[HSE] PtNi2Co3 (space group P4/mmm), on the lattice of PtNi2Al3 (remark: doubtful: the run may have ended in a false, metastable or unconverged electronic or spin state): lowest zone-center optical phonon frequency (negative if imaginary) = 115.1 1/cm
[GGA-PBEsol] DyMn2Si2 (space group I4/mmm): ΔE_f = -0.65 eV per atom
[GGA-PBEsol] CaCu2In (space group Pmma, no. 51): atomic volume = 18.6 Å³/atom
[r²SCAN] Cs3KAg2As2 (space group Pm, no. 6): hole effective mass (harmonic mean over directions) = 1.803 m0, maximum phonon frequency at Γ (simulation cell) = 215.7 1/cm, ΔH_mix relative to Cs2AgAs (Cmcm) and K2AgAs (Cmcm) = 13.43 meV/atom
[WC] K2Ba2AsP (space group P-4m2, no. 115): CBM effective mass = 0.24 m0
[DFT-LDA] CrAg3Se4 (space group P-43m, no. 215): electronic density of states near the Fermi level (within about 0.2 eV) = 0.869 states/eV per atom, highest spin moment of any atom = 0.000 Bohr magnetons
[GGA-PBEsol] m-lanthanum niobate, -1.2% biaxial strain in the (001) plane: strain energy per atom = 1.977 meV/atom, mean in-plane stress σ_∥ (positive = tensile) = -1.977 GPa
[GGA-PBEsol] BaCaZn2Si2 (space group P-3m1, no. 164): elastic tensor component C33 = 57.37 GPa, elastic tensor component C44 = 40.12 GPa, Voigt-Reuss-Hill Poisson ratio ν_VRH = 0.211, longitudinal wave velocity of the polycrystalline aggregate = 4.873 km/s, S-wave velocity of the polycrystalline material = 2.950 km/s, Debye temperature from elastic constants = 341.8 K
[DFT-LDA] CsRbAgCl7 (space group I-4m2): CBM effective mass = 0.43 m0
[DFT-LDA] SrInGeH (space group P3m1, no. 156) (remark: doubtful: it includes the strain energy of another functional's geometry): ΔE_f = -0.48 eV per atom
[v2-sregTM] TaWSe2Te2 (space group P3m1, no. 156), -0.5% biaxial strain in the (0001) plane: electronic density of states near the Fermi level (within about 0.2 eV) = 0.494 states/eV per atom
[PET-MAD-S 1.6+D3(BJ) (machine-learned potential)] Li3TaSSe3 (space group R3m, no. 160): B_0 = 11 GPa
[r²SCAN+SOC] Pb4CdSTe4 (space group R-3m, no. 166) (remark: doubtful: it includes the strain energy of another functional's geometry): ΔE_f = -0.43 eV per atom
[GGA-PBEsol] Ta2WIr (space group Fm-3m, no. 225): lowest zone-center optical phonon frequency (negative if imaginary) = 138.3 1/cm
[GGA-PBEsol] Ca2CdZnTe2Se2 (space group Pmm2, no. 25) (remark: without LO-TO splitting): maximum zone-center phonon frequency (no LO-TO splitting) = 226 1/cm
[PET-OMAD-S+D3(BJ) (machine-learned potential)] N3SO2F (fluorosulfuryl azide) (space group Cc, no. 9), at 0.5 GPa (remark: without LO-TO splitting): maximum zone-center phonon frequency (no LO-TO splitting) = 2291 1/cm
[r²SCAN] TaNb2Ga (space group P4/mmm, no. 123): calculated band gap = 0.00 eV
[GGA-PBEsol] YRh2B2 (space group Fddd, no. 70): ΔE_f = -0.70 eV per atom
[r²SCAN] KGdPo2 (space group P63/mmc, no. 194): elastic tensor component C33 = 42.90 GPa, elastic tensor component C44 = 15.33 GPa, highest spin moment of any atom = 7.048 Bohr magnetons, Voigt-Reuss-Hill Poisson ratio ν_VRH = 0.252, longitudinal wave velocity of the polycrystalline aggregate = 2.666 km/s, S-wave velocity of the polycrystalline material = 1.536 km/s
[HSE] Hf3Ga5 (space group Pmmm, no. 47): ΔE_f = -0.48 eV per atom
[SOGGA11] TiCuGa2 (space group C2/m, no. 12): electronic density of states near the Fermi level (within about 0.4 eV) = 0.466 states/eV per atom
[GLLB-SC] magnesite (magnesium carbonate), +1.5% biaxial strain in the (0001) plane, other dimensions held: hole effective mass (harmonic mean over directions) = 3.305 m0
[PET-OMat-S (machine-learned potential)] TiWGeSi3 (space group C2, no. 5): Hill shear modulus = 117.7 GPa, VRH-averaged elastic modulus E = 287.1 GPa, Voigt-Reuss-Hill Poisson ratio ν_VRH = 0.220, longitudinal wave velocity of the polycrystalline aggregate = 6.607 km/s, S-wave velocity of the polycrystalline material = 3.961 km/s, Debye temperature from elastic constants = 537.1 K
[EAM (force field)] D019 WCo3 (space group P63/mmc, no. 194), +1.5% biaxial strain in the (10-10) plane: strain energy per atom = -54.83 meV/atom, mean in-plane stress σ_∥ (positive = tensile) = -5.408 GPa